Computed values

Compound & Space group & Case & Method & Electron work function [eV] \\
\hline
Ba$_5$LaS$_6$(010) surface & C2/m, monoclinic & outermost layer 2 Ba, subsurface 2 S & r2SCAN+rVV10 & 1.51 \\